{"formula": "tetragonal YInSc2N4", "sg": "P4/mmm", "xc": "GGA-PBEsol", "density [g/cm^3]": 5.850, "average nearest-neighbor distance [Å]": 2.272, "a-axis lattice constant [Å]": 3.283, "unit cell dimension c [Å]": 9.208, "mean Y-site bond distance (CN = 6) [Å]": 2.325}